| formula | space group | case | theory | remark | result |
|---|---|---|---|---|---|
| Na2ZrCl6 | R-3 | sheet, 2 layers | GW (G₀W₀@r2SCAN) | - | calculated minimum direct energy gap 7.253 eV |
| Ga2AuAg3Ti2 | No. 99 | - | TM | doubtful: it includes the strain energy of another functional's geometry | formation energy referenced to the P4/mmm phases of TiAu2Ga and TiAg2Ga -7.216 meV per atom |
| UO2F2 | - | S substituting for F in a sheet, 1 in 14 | BEEF-vdW | - | net magnetic moment of the simulation cell (spin only) 1 μB; maximum local spin moment 0.505 μB |
| Sr3Ga3Ge2TaO14 | No. 150 | neutral vacant Sr site, 46-atom cell | DFT (PBEsol) | doubtful: the cell isn't fully relaxed | net magnetic moment of the simulation cell (spin only) 2 μB; maximum local spin moment 0.318 μB |
| CdGa4Sb4Se | Cm | Sn substituting for Sb (site 2 of 4), 1 in 12 | hybrid DFT (HSE06) | - | substitutional energy 1.11 eV |
| TiHf2Pb3O9 | No. 156 | Nb on the Hf site (site 1 of 2), 1 in 4 | LDA+U | doubtful: the moment doesn't fit the electron count, so bands are partly filled on this k-mesh | net magnetic moment of the simulation cell (spin only) 0.509 μB; maximum local spin moment 0.274 μB |
| cubic Laves phase Co2Ti | - | K on the Ti site, 1 in 8 | DFT (r2SCAN) | - | substitutional energy 5.41 eV |
| NiRhBa2 | No. 160 | (11-20) facet, 8.5 Å film | r2SCAN+rVV10 | - | magnetization M 0.32 μ_B/atom |
| ZrMoTe4 | Cm | sheet, 2 layers | rVV10 | - | vacuum work function 5.28 eV |
| Zn3Au4Ni | No. 123 | neutral vacant Au site (next to 6 Au and 8 Zn), 32-atom cell, from the pure elements | r2SCAN+SOC | - | E_form 0.52 eV |
| LaNi2Ga | R-3m | - | DFT (LDA) | doubtful: it includes the strain energy of another functional's geometry | enthalpy of formation -0.48 eV/atom |
| InCuMg4 | No. 15 | - | MACE-MPA-0 (machine-learned potential) | - | shear modulus (VRH average) 11.15 GPa; E_VRH 30.55 GPa; ν_VRH 0.370; polycrystalline longitudinal sound velocity 3.880 km/s; aggregate shear-wave velocity VS 1.765 km/s; Debye temperature derived from elastic moduli 213.7 K |